Relaxed structures from a DFT study of Pt on Ru's site at the coherent twin boundary on (10-11) in Ru (P63/mmc)

They can include metastable forms and reference structures, such as a clean host or a free molecule. Learned potentials proposed many of the starting structures, and made any amorphous part.

A guest at one site (PtRu251), relaxed in r2SCAN:
252
Lattice="0 -9.7272 0 9.465 4.8636 0 0 0 37.0777" pbc="T T T"
Ru -0.001 -4.646 0.801
Ru 2.705 -4.646 0.801
Ru 5.408 -4.647 0.8
Ru 8.113 -4.647 0.8
Ru 1.352 0.215 0.8
Ru 4.056 0.217 0.8
Ru 6.761 0.216 0.8
Ru 0 -7.265 1.141
Ru 2.705 -7.265 1.141
Ru 1.352 -2.403 1.141
Ru 4.057 -2.403 1.142
Ru 6.759 -2.402 1.142
Ru 5.41 2.461 1.142
Ru 8.112 2.46 1.142
Ru 1.352 -5.772 2.845
Ru 4.058 -5.77 2.849
Ru 6.761 -5.77 2.849
Ru 0 -0.908 2.848
Ru 2.705 -0.908 2.848
Ru 5.408 -0.907 2.849
Ru 8.111 -0.906 2.849
Ru 1.352 -8.39 3.194
Ru 0 -3.53 3.194
Ru 2.704 -3.53 3.194
Ru 5.411 -3.526 3.192
Ru 8.113 -3.53 3.195
Ru 4.056 1.334 3.195
Ru 6.758 1.337 3.192
Ru 2.706 -6.908 4.912
Ru 5.408 -6.909 4.916
Ru 1.352 -2.042 4.915
Ru 4.058 -2.042 4.918
Ru 6.761 -2.046 4.916
Ru 9.463 -2.045 4.912
Ru 8.111 2.821 4.918
Ru 1.352 -4.658 5.235
Ru 4.05 -4.666 5.24
Ru 6.759 -4.661 5.236
Ru 9.461 -4.661 5.23
Ru 2.708 0.203 5.23
Ru 5.41 0.203 5.236
Ru 8.119 0.198 5.24
Ru 1.352 -8.055 6.893
Ru 2.705 -3.166 6.935
Ru 5.409 -3.172 6.939
Ru 8.114 -3.173 6.934
Ru 4.055 1.69 6.934
Ru 6.76 1.691 6.939
Ru 9.464 1.698 6.935
Ru 2.717 -5.738 7.304
Ru 5.407 -5.75 7.328
Ru 1.352 -0.884 7.331
Ru 4.06 -0.891 7.329
Ru 6.762 -0.886 7.328
Ru 9.452 -0.874 7.304
Ru 8.109 3.973 7.329
Pt 1.352 -6.94 9.217
Ru 4.06 -6.944 9.217
Ru 9.453 -4.357 9.217
Ru 1.352 -4.293 9.217
Ru 4.06 -4.317 9.217
Ru 6.761 -4.321 9.217
Ru 2.709 -2.081 9.217
Ru 5.417 -2.079 9.217
Ru 8.11 -2.08 9.217
Ru 2.716 0.506 9.217
Ru 5.409 0.543 9.217
Ru 8.11 0.547 9.217
Ru 6.753 2.785 9.217
Ru 9.46 2.783 9.217
Ru 2.717 -5.738 11.13
Ru 5.407 -5.75 11.105
Ru 1.352 -0.884 11.103
Ru 4.06 -0.891 11.105
Ru 6.762 -0.886 11.105
Ru 9.452 -0.874 11.13
Ru 8.109 3.973 11.105
Ru 1.352 -8.055 11.54
Ru 2.705 -3.166 11.498
Ru 5.409 -3.172 11.494
Ru 8.114 -3.173 11.499
Ru 4.055 1.69 11.499
Ru 6.76 1.691 11.494
Ru 9.464 1.698 11.498
Ru 1.352 -4.658 13.199
Ru 4.05 -4.666 13.193
Ru 6.759 -4.661 13.197
Ru 9.461 -4.661 13.203
Ru 2.708 0.203 13.203
Ru 5.41 0.203 13.197
Ru 8.119 0.198 13.193
Ru 2.706 -6.908 13.521
Ru 5.408 -6.909 13.518
Ru 1.352 -2.042 13.518
Ru 4.058 -2.042 13.515
Ru 6.761 -2.046 13.518
Ru 9.463 -2.045 13.521
Ru 8.111 2.821 13.515
Ru 1.352 -8.39 15.239
Ru 0 -3.53 15.239
Ru 2.704 -3.53 15.239
Ru 5.411 -3.526 15.241
Ru 8.113 -3.53 15.239
Ru 4.056 1.334 15.239
Ru 6.758 1.337 15.241
Ru 1.352 -5.772 15.589
Ru 4.058 -5.77 15.584
Ru 6.761 -5.77 15.585
Ru 0 -0.908 15.586
Ru 2.705 -0.908 15.586
Ru 5.408 -0.907 15.585
Ru 8.111 -0.906 15.584
Ru 0 -7.265 17.292
Ru 2.705 -7.265 17.292
Ru 1.352 -2.403 17.292
Ru 4.057 -2.403 17.291
Ru 6.759 -2.402 17.292
Ru 5.41 2.461 17.292
Ru 8.112 2.46 17.291
Ru -0.001 -4.646 17.633
Ru 2.705 -4.646 17.633
Ru 5.408 -4.647 17.634
Ru 8.113 -4.647 17.633
Ru 1.352 0.215 17.634
Ru 4.056 0.217 17.633
Ru 6.761 0.216 17.634
Ru 1.352 -6.137 19.345
Ru 4.056 -6.137 19.346
Ru 6.761 -6.137 19.346
Ru 0 -1.274 19.347
Ru 2.704 -1.274 19.347
Ru 5.409 -1.273 19.346
Ru 8.113 -1.274 19.346
Ru 0 -8.382 19.687
Ru 1.352 -3.518 19.686
Ru 4.057 -3.518 19.687
Ru 6.761 -3.518 19.687
Ru 2.704 1.345 19.687
Ru 5.409 1.346 19.687
Ru 8.113 1.346 19.687
Ru 0 -5.013 21.394
Ru 2.704 -5.013 21.394
Ru 5.409 -5.013 21.393
Ru 8.113 -5.013 21.393
Ru 1.352 -0.15 21.393
Ru 4.057 -0.149 21.393
Ru 6.761 -0.15 21.393
Ru 1.352 -7.255 21.74
Ru 4.056 -7.255 21.74
Ru 0 -2.391 21.74
Ru 2.704 -2.391 21.74
Ru 5.409 -2.392 21.74
Ru 8.113 -2.392 21.74
Ru 6.76 2.472 21.74
Ru 0 -8.741 23.46
Ru 1.352 -3.878 23.46
Ru 4.056 -3.878 23.46
Ru 6.761 -3.878 23.46
Ru 2.704 0.986 23.46
Ru 5.408 0.986 23.46
Ru 8.113 0.986 23.46
Ru 0 -6.124 23.781
Ru 2.704 -6.124 23.781
Ru 5.409 -6.124 23.781
Ru 1.352 -1.261 23.78
Ru 4.056 -1.26 23.781
Ru 6.761 -1.26 23.781
Ru 8.113 3.603 23.781
Ru 1.352 -7.614 25.479
Ru 4.057 -7.614 25.479
Ru 0 -2.75 25.48
Ru 2.704 -2.75 25.48
Ru 5.408 -2.75 25.479
Ru 8.113 -2.75 25.479
Ru 6.761 2.113 25.479
Ru 1.352 -5.036 25.869
Ru 4.056 -5.036 25.87
Ru 6.761 -5.036 25.87
Ru 0 -0.172 25.87
Ru 2.704 -0.172 25.87
Ru 5.409 -0.172 25.87
Ru 8.113 -0.172 25.87
Ru 1.352 -8.706 27.756
Ru 0 -6.466 27.756
Ru 2.704 -6.466 27.756
Ru 5.408 -6.466 27.756
Ru 0 -3.842 27.756
Ru 2.704 -3.842 27.756
Ru 5.409 -3.842 27.756
Ru 8.113 -3.842 27.756
Ru 1.352 -1.602 27.756
Ru 4.056 -1.602 27.756
Ru 6.761 -1.602 27.756
Ru 4.056 1.022 27.756
Ru 6.76 1.022 27.756
Ru 8.113 3.262 27.756
Ru 1.352 -5.036 29.642
Ru 4.056 -5.036 29.641
Ru 6.761 -5.036 29.642
Ru 0 -0.172 29.641
Ru 2.704 -0.172 29.641
Ru 5.409 -0.172 29.642
Ru 8.113 -0.172 29.641
Ru 1.352 -7.614 30.032
Ru 4.057 -7.614 30.032
Ru 0 -2.75 30.031
Ru 2.704 -2.75 30.031
Ru 5.408 -2.75 30.032
Ru 8.113 -2.75 30.032
Ru 6.761 2.113 30.032
Ru 0 -6.124 31.73
Ru 2.704 -6.124 31.73
Ru 5.409 -6.124 31.73
Ru 1.352 -1.261 31.731
Ru 4.056 -1.26 31.73
Ru 6.761 -1.26 31.73
Ru 8.113 3.603 31.73
Ru 0 -8.741 32.051
Ru 1.352 -3.878 32.051
Ru 4.056 -3.878 32.051
Ru 6.761 -3.878 32.051
Ru 2.704 0.986 32.051
Ru 5.408 0.986 32.051
Ru 8.113 0.986 32.051
Ru 1.352 -7.255 33.771
Ru 4.056 -7.255 33.771
Ru 0 -2.391 33.771
Ru 2.704 -2.391 33.771
Ru 5.409 -2.392 33.771
Ru 8.113 -2.392 33.771
Ru 6.76 2.472 33.771
Ru 0 -5.013 34.117
Ru 2.704 -5.013 34.117
Ru 5.409 -5.013 34.118
Ru 8.113 -5.013 34.118
Ru 1.352 -0.15 34.118
Ru 4.057 -0.149 34.118
Ru 6.761 -0.15 34.118
Ru 0 -8.382 35.825
Ru 1.352 -3.518 35.825
Ru 4.057 -3.518 35.824
Ru 6.761 -3.518 35.824
Ru 2.704 1.345 35.825
Ru 5.409 1.346 35.824
Ru 8.113 1.346 35.824
Ru 1.352 -6.137 36.166
Ru 4.056 -6.137 36.165
Ru 6.761 -6.137 36.165
Ru 0 -1.274 36.164
Ru 2.704 -1.274 36.164
Ru 5.409 -1.273 36.165
Ru 8.113 -1.274 36.165

A guest at one site (PtRu251), relaxed in r2SCAN:
252
Lattice="0 -9.7272 0 9.465 4.8636 0 0 0 37.0777" pbc="T T T"
Ru 0 -4.648 0.802
Ru 2.704 -4.648 0.803
Ru 5.408 -4.648 0.802
Ru 8.112 -4.647 0.801
Ru 1.352 0.217 0.801
Ru 4.057 0.217 0.801
Ru 6.761 0.216 0.801
Ru -0.001 -7.266 1.143
Ru 2.704 -7.266 1.143
Ru 1.352 -2.404 1.142
Ru 4.056 -2.404 1.142
Ru 6.76 -2.403 1.142
Ru 5.409 2.461 1.143
Ru 8.113 2.461 1.142
Ru 1.351 -5.774 2.849
Ru 4.058 -5.774 2.849
Ru 6.762 -5.771 2.847
Ru 0 -0.909 2.85
Ru 5.409 -0.909 2.85
Ru 8.112 -0.907 2.847
Ru 2.704 -0.906 2.85
Ru 1.352 -8.395 3.195
Ru 0 -3.53 3.195
Ru 2.704 -3.527 3.197
Ru 5.409 -3.53 3.195
Ru 8.114 -3.528 3.196
Ru 4.057 1.332 3.195
Ru 6.759 1.335 3.196
Ru 0.004 -6.91 4.924
Ru 2.704 -6.906 4.916
Ru 5.405 -6.91 4.924
Ru 1.348 -2.042 4.915
Ru 4.06 -2.042 4.915
Ru 6.761 -2.043 4.915
Ru 8.112 2.821 4.915
Ru 1.352 -4.661 5.234
Ru 4.057 -4.661 5.234
Ru 6.76 -4.661 5.236
Ru 9.462 -4.662 5.234
Ru 2.704 0.201 5.235
Ru 5.412 0.201 5.234
Ru 8.114 0.203 5.236
Ru 1.344 -8.031 6.928
Ru 2.704 -3.181 6.936
Ru 5.41 -3.17 6.935
Ru 8.113 -3.172 6.941
Ru 4.064 1.696 6.928
Ru 6.76 1.692 6.941
Ru 9.464 1.693 6.935
Ru 2.704 -5.75 7.324
Ru 5.411 -5.744 7.33
Ru 1.348 -0.911 7.31
Ru 4.061 -0.911 7.31
Ru 6.762 -0.887 7.326
Ru 9.463 -0.881 7.33
Ru 8.112 3.977 7.326
Ru 1.343 -6.919 9.217
Ru 4.066 -6.919 9.217
Ru 1.357 -4.319 9.217
Ru 4.051 -4.319 9.217
Ru 6.773 -4.312 9.217
Ru 9.435 -4.312 9.217
Ru 2.704 -2.088 9.217
Ru 5.412 -2.079 9.217
Ru 8.109 -2.069 9.217
Pt 2.704 0.547 9.217
Ru 5.439 0.552 9.217
Ru 8.1 0.552 9.217
Ru 6.764 2.794 9.217
Ru 9.462 2.785 9.217
Ru 2.704 -5.75 11.109
Ru 5.411 -5.744 11.103
Ru 1.348 -0.911 11.124
Ru 4.061 -0.911 11.124
Ru 6.762 -0.887 11.108
Ru 9.463 -0.881 11.103
Ru 8.112 3.977 11.108
Ru 1.344 -8.031 11.505
Ru 2.704 -3.181 11.498
Ru 5.41 -3.17 11.498
Ru 8.113 -3.172 11.492
Ru 4.064 1.696 11.505
Ru 6.76 1.692 11.492
Ru 9.464 1.693 11.498
Ru 1.352 -4.661 13.199
Ru 4.057 -4.661 13.199
Ru 6.76 -4.661 13.197
Ru 9.462 -4.662 13.199
Ru 2.704 0.201 13.199
Ru 5.412 0.201 13.199
Ru 8.114 0.203 13.197
Ru 0.004 -6.91 13.51
Ru 2.704 -6.906 13.518
Ru 5.405 -6.91 13.51
Ru 1.348 -2.042 13.519
Ru 4.06 -2.042 13.519
Ru 6.761 -2.043 13.518
Ru 8.112 2.821 13.518
Ru 1.352 -8.395 15.239
Ru 0 -3.53 15.238
Ru 2.704 -3.527 15.236
Ru 5.409 -3.53 15.238
Ru 8.114 -3.528 15.237
Ru 4.057 1.332 15.239
Ru 6.759 1.335 15.237
Ru 1.351 -5.774 15.585
Ru 4.058 -5.774 15.585
Ru 6.762 -5.771 15.587
Ru 0 -0.909 15.584
Ru 2.704 -0.906 15.583
Ru 5.409 -0.909 15.584
Ru 8.112 -0.907 15.587
Ru -0.001 -7.266 17.291
Ru 2.704 -7.266 17.29
Ru 1.352 -2.404 17.291
Ru 4.056 -2.404 17.291
Ru 6.76 -2.403 17.291
Ru 5.409 2.461 17.291
Ru 8.113 2.461 17.291
Ru 0 -4.648 17.632
Ru 2.704 -4.648 17.631
Ru 5.408 -4.648 17.632
Ru 8.112 -4.647 17.632
Ru 1.352 0.217 17.632
Ru 4.057 0.217 17.632
Ru 6.761 0.216 17.632
Ru 1.352 -6.137 19.345
Ru 4.056 -6.137 19.345
Ru 6.761 -6.138 19.345
Ru 0 -1.274 19.345
Ru 2.704 -1.274 19.345
Ru 5.409 -1.274 19.345
Ru 8.113 -1.274 19.345
Ru 0 -8.382 19.686
Ru 1.352 -3.519 19.686
Ru 4.056 -3.519 19.686
Ru 6.761 -3.519 19.686
Ru 2.704 1.345 19.686
Ru 5.408 1.345 19.686
Ru 8.112 1.345 19.686
Ru 0 -5.013 21.393
Ru 2.704 -5.013 21.393
Ru 5.409 -5.013 21.393
Ru 8.113 -5.013 21.393
Ru 1.352 -0.15 21.393
Ru 4.056 -0.15 21.393
Ru 6.76 -0.15 21.393
Ru 1.352 -7.256 21.74
Ru 4.056 -7.256 21.74
Ru 0 -2.392 21.739
Ru 2.704 -2.392 21.739
Ru 5.409 -2.392 21.739
Ru 8.113 -2.392 21.74
Ru 6.761 2.472 21.74
Ru 0 -8.741 23.46
Ru 1.352 -3.878 23.46
Ru 4.056 -3.878 23.46
Ru 6.761 -3.878 23.46
Ru 2.704 0.986 23.46
Ru 5.409 0.986 23.46
Ru 8.113 0.986 23.46
Ru 0 -6.124 23.78
Ru 2.704 -6.124 23.78
Ru 5.409 -6.124 23.78
Ru 1.352 -1.26 23.78
Ru 4.056 -1.26 23.78
Ru 6.761 -1.26 23.78
Ru 8.113 3.603 23.78
Ru 1.352 -7.614 25.479
Ru 4.056 -7.614 25.479
Ru 0 -2.75 25.479
Ru 2.704 -2.751 25.479
Ru 5.409 -2.75 25.479
Ru 8.113 -2.75 25.479
Ru 6.761 2.113 25.479
Ru 1.352 -5.036 25.869
Ru 4.057 -5.036 25.869
Ru 6.761 -5.036 25.869
Ru 0 -0.172 25.869
Ru 2.704 -0.172 25.869
Ru 5.408 -0.172 25.869
Ru 8.113 -0.172 25.869
Ru 1.352 -8.706 27.756
Ru 0 -6.465 27.756
Ru 2.704 -6.466 27.756
Ru 5.409 -6.465 27.756
Ru 0 -3.842 27.756
Ru 2.704 -3.842 27.756
Ru 5.409 -3.842 27.756
Ru 8.113 -3.842 27.756
Ru 1.352 -1.602 27.756
Ru 4.056 -1.602 27.756
Ru 6.761 -1.602 27.756
Ru 4.056 1.022 27.756
Ru 6.761 1.021 27.756
Ru 8.113 3.261 27.756
Ru 1.352 -5.036 29.642
Ru 4.057 -5.036 29.642
Ru 6.761 -5.036 29.642
Ru 0 -0.172 29.642
Ru 2.704 -0.172 29.642
Ru 5.408 -0.172 29.642
Ru 8.113 -0.172 29.642
Ru 1.352 -7.614 30.032
Ru 4.056 -7.614 30.032
Ru 0 -2.75 30.032
Ru 2.704 -2.751 30.032
Ru 5.409 -2.75 30.032
Ru 8.113 -2.75 30.032
Ru 6.761 2.113 30.032
Ru 0 -6.124 31.731
Ru 2.704 -6.124 31.731
Ru 5.409 -6.124 31.731
Ru 1.352 -1.26 31.731
Ru 4.056 -1.26 31.731
Ru 6.761 -1.26 31.731
Ru 8.113 3.603 31.731
Ru 0 -8.741 32.051
Ru 1.352 -3.878 32.051
Ru 4.056 -3.878 32.051
Ru 6.761 -3.878 32.051
Ru 2.704 0.986 32.051
Ru 5.409 0.986 32.051
Ru 8.113 0.986 32.051
Ru 1.352 -7.256 33.771
Ru 4.056 -7.256 33.771
Ru 0 -2.392 33.772
Ru 2.704 -2.392 33.772
Ru 5.409 -2.392 33.772
Ru 8.113 -2.392 33.772
Ru 6.761 2.472 33.772
Ru 0 -5.013 34.118
Ru 2.704 -5.013 34.118
Ru 5.409 -5.013 34.118
Ru 8.113 -5.013 34.118
Ru 1.352 -0.15 34.118
Ru 4.056 -0.15 34.118
Ru 6.76 -0.15 34.118
Ru 0 -8.382 35.825
Ru 1.352 -3.519 35.825
Ru 4.056 -3.519 35.825
Ru 6.761 -3.519 35.825
Ru 2.704 1.345 35.826
Ru 5.408 1.345 35.825
Ru 8.112 1.345 35.825
Ru 1.352 -6.137 36.166
Ru 4.056 -6.137 36.166
Ru 6.761 -6.138 36.166
Ru 0 -1.274 36.166
Ru 2.704 -1.274 36.166
Ru 5.409 -1.274 36.166
Ru 8.113 -1.274 36.166

A guest at one site (PtRu251), relaxed in r2SCAN:
252
Lattice="0 -9.7272 0 9.465 4.8636 0 0 0 37.0777" pbc="T T T"
Ru -0.001 -4.646 0.802
Ru 2.704 -4.646 0.799
Ru 5.409 -4.646 0.802
Ru 8.112 -4.646 0.801
Ru 1.352 0.216 0.8
Ru 4.056 0.216 0.8
Ru 6.761 0.218 0.801
Ru -0.001 -7.266 1.142
Ru 2.704 -7.263 1.143
Ru 1.352 -2.403 1.14
Ru 4.057 -2.403 1.14
Ru 6.762 -2.4 1.14
Ru 5.409 2.461 1.142
Ru 8.112 2.463 1.14
Ru 1.351 -5.774 2.845
Ru 4.058 -5.774 2.845
Ru 6.762 -5.771 2.849
Ru 2.704 -0.905 2.845
Ru 5.41 -0.906 2.849
Ru 8.112 -0.908 2.849
Ru 9.463 3.958 2.849
Ru 1.351 -8.393 3.193
Ru 0.004 -3.533 3.199
Ru 2.704 -3.527 3.197
Ru 5.405 -3.533 3.199
Ru 8.113 -3.527 3.196
Ru 4.058 1.334 3.193
Ru 6.761 1.336 3.196
Ru 2.704 -6.92 4.898
Ru 5.41 -6.908 4.919
Ru 1.349 -2.039 4.916
Ru 4.059 -2.039 4.916
Ru 6.761 -2.042 4.918
Ru 9.463 -2.044 4.919
Ru 8.113 2.822 4.918
Ru 1.347 -4.652 5.22
Ru 4.062 -4.652 5.22
Ru 6.761 -4.66 5.237
Ru 9.462 -4.662 5.241
Ru 2.704 0.202 5.234
Ru 5.412 0.202 5.241
Ru 8.112 0.204 5.237
Ru 1.348 -8.054 6.933
Ru 0.001 -3.168 6.938
Ru 5.408 -3.168 6.938
Ru 8.109 -3.171 6.939
Ru 2.704 -3.119 6.925
Ru 4.061 1.673 6.933
Ru 6.765 1.693 6.939
Pt 2.704 -5.723 7.324
Ru 5.428 -5.748 7.336
Ru 1.351 -0.881 7.329
Ru 4.057 -0.881 7.329
Ru 6.77 -0.884 7.332
Ru 9.445 -0.885 7.336
Ru 8.104 3.979 7.332
Ru -0.001 -9.184 9.221
Ru 1.347 -6.949 9.223
Ru 4.062 -6.949 9.223
Ru 6.76 -4.318 9.225
Ru 2.704 -2.081 9.219
Ru 5.413 -2.072 9.219
Ru 8.112 -2.08 9.219
Ru 2.704 0.542 9.23
Ru 5.409 0.543 9.221
Ru 8.114 0.545 9.225
Ru 6.761 2.783 9.219
Ru 9.461 2.791 9.219
Ru 1.333 -4.306 9.264
Ru 4.075 -4.306 9.264
Ru 0 -5.754 11.11
Ru 5.408 -5.754 11.11
Ru 2.704 -5.749 11.108
Ru 1.349 -0.887 11.105
Ru 4.06 -0.887 11.105
Ru 6.757 -0.887 11.108
Ru 8.117 3.976 11.108
Ru 1.35 -8.038 11.497
Ru 0.003 -3.178 11.489
Ru 2.704 -3.173 11.497
Ru 5.406 -3.178 11.489
Ru 8.112 -3.172 11.498
Ru 4.059 1.689 11.497
Ru 6.761 1.692 11.498
Ru 0 -9.528 13.197
Ru 1.351 -4.664 13.198
Ru 4.057 -4.664 13.198
Ru 6.758 -4.661 13.196
Ru 2.704 0.202 13.196
Ru 5.409 0.199 13.197
Ru 8.115 0.203 13.196
Ru 0 -6.91 13.517
Ru 2.704 -6.91 13.515
Ru 5.409 -6.91 13.517
Ru 1.351 -2.046 13.517
Ru 4.057 -2.046 13.517
Ru 6.762 -2.043 13.519
Ru 8.111 2.821 13.519
Ru 1.352 -8.395 15.237
Ru 0 -3.531 15.237
Ru 2.704 -3.531 15.237
Ru 5.409 -3.531 15.237
Ru 8.113 -3.531 15.238
Ru 4.056 1.332 15.237
Ru 6.76 1.332 15.238
Ru 1.352 -5.773 15.585
Ru 4.056 -5.773 15.585
Ru 6.761 -5.773 15.584
Ru 0.001 -0.91 15.583
Ru 2.704 -0.91 15.582
Ru 5.408 -0.91 15.583
Ru 8.113 -0.91 15.584
Ru 0 -7.268 17.29
Ru 2.704 -7.267 17.29
Ru 1.352 -2.404 17.29
Ru 4.056 -2.404 17.29
Ru 6.761 -2.404 17.291
Ru 5.409 2.459 17.29
Ru 8.113 2.46 17.291
Ru 0 -4.649 17.631
Ru 2.704 -4.649 17.631
Ru 5.409 -4.649 17.631
Ru 8.113 -4.649 17.632
Ru 1.352 0.215 17.632
Ru 4.056 0.215 17.632
Ru 6.761 0.215 17.632
Ru 1.352 -6.139 19.344
Ru 4.056 -6.139 19.344
Ru 6.761 -6.139 19.344
Ru 0 -1.275 19.344
Ru 2.704 -1.275 19.345
Ru 5.409 -1.275 19.344
Ru 8.113 -1.275 19.344
Ru 0 -8.383 19.685
Ru 1.352 -3.52 19.686
Ru 4.056 -3.52 19.686
Ru 6.761 -3.52 19.686
Ru 2.704 1.344 19.685
Ru 5.409 1.344 19.685
Ru 8.113 1.344 19.686
Ru 0 -5.014 21.392
Ru 2.704 -5.014 21.392
Ru 5.409 -5.014 21.392
Ru 8.113 -5.014 21.392
Ru 1.352 -0.151 21.392
Ru 4.056 -0.151 21.392
Ru 6.761 -0.151 21.392
Ru 1.352 -7.256 21.739
Ru 4.056 -7.256 21.739
Ru 0 -2.393 21.738
Ru 2.704 -2.393 21.738
Ru 5.409 -2.393 21.738
Ru 8.113 -2.393 21.739
Ru 6.761 2.471 21.739
Ru 0 -8.742 23.459
Ru 1.352 -3.878 23.459
Ru 4.056 -3.878 23.459
Ru 6.761 -3.878 23.459
Ru 2.704 0.985 23.459
Ru 5.409 0.985 23.459
Ru 8.113 0.985 23.459
Ru 0 -6.125 23.779
Ru 2.704 -6.125 23.779
Ru 5.409 -6.125 23.779
Ru 1.352 -1.261 23.78
Ru 4.056 -1.261 23.78
Ru 6.761 -1.261 23.78
Ru 8.113 3.602 23.78
Ru 1.352 -7.615 25.478
Ru 4.056 -7.615 25.478
Ru 0 -2.751 25.479
Ru 2.704 -2.751 25.478
Ru 5.409 -2.751 25.479
Ru 8.113 -2.751 25.478
Ru 6.761 2.113 25.478
Ru 1.352 -5.036 25.869
Ru 4.056 -5.036 25.869
Ru 6.761 -5.036 25.869
Ru 0 -0.173 25.869
Ru 2.704 -0.173 25.869
Ru 5.409 -0.173 25.869
Ru 8.113 -0.173 25.869
Ru 1.352 -8.706 27.755
Ru 0 -6.466 27.755
Ru 2.704 -6.466 27.755
Ru 5.408 -6.466 27.755
Ru 0 -3.842 27.755
Ru 2.704 -3.842 27.755
Ru 5.409 -3.842 27.755
Ru 8.113 -3.842 27.755
Ru 1.352 -1.602 27.755
Ru 4.057 -1.602 27.755
Ru 6.761 -1.602 27.755
Ru 4.056 1.021 27.755
Ru 6.761 1.021 27.755
Ru 8.113 3.261 27.755
Ru 1.352 -5.036 29.641
Ru 4.056 -5.036 29.641
Ru 6.761 -5.036 29.641
Ru 0 -0.172 29.641
Ru 2.704 -0.172 29.641
Ru 5.408 -0.172 29.641
Ru 8.113 -0.172 29.641
Ru 1.352 -7.614 30.031
Ru 4.056 -7.614 30.031
Ru 0 -2.75 30.031
Ru 2.704 -2.751 30.031
Ru 5.409 -2.75 30.031
Ru 8.113 -2.75 30.031
Ru 6.761 2.113 30.031
Ru 0 -6.124 31.73
Ru 2.704 -6.124 31.73
Ru 5.408 -6.124 31.73
Ru 1.352 -1.26 31.73
Ru 4.057 -1.26 31.73
Ru 6.761 -1.26 31.73
Ru 8.113 3.603 31.73
Ru 0 -8.741 32.051
Ru 1.352 -3.877 32.05
Ru 4.056 -3.877 32.05
Ru 6.761 -3.877 32.051
Ru 2.704 0.986 32.051
Ru 5.409 0.987 32.051
Ru 8.113 0.986 32.051
Ru 1.352 -7.255 33.771
Ru 4.056 -7.255 33.771
Ru 0 -2.391 33.771
Ru 2.704 -2.391 33.771
Ru 5.409 -2.391 33.771
Ru 8.113 -2.391 33.771
Ru 6.761 2.472 33.771
Ru 0 -5.013 34.117
Ru 2.704 -5.012 34.118
Ru 5.409 -5.013 34.117
Ru 8.113 -5.013 34.117
Ru 1.352 -0.149 34.117
Ru 4.056 -0.149 34.117
Ru 6.761 -0.149 34.117
Ru 0 -8.381 35.824
Ru 1.352 -3.518 35.824
Ru 4.057 -3.518 35.824
Ru 6.761 -3.518 35.824
Ru 2.704 1.345 35.825
Ru 5.409 1.346 35.824
Ru 8.112 1.346 35.824
Ru 1.352 -6.136 36.165
Ru 4.056 -6.136 36.165
Ru 6.761 -6.137 36.165
Ru 0 -1.274 36.165
Ru 2.704 -1.274 36.165
Ru 5.409 -1.274 36.165
Ru 8.112 -1.273 36.165
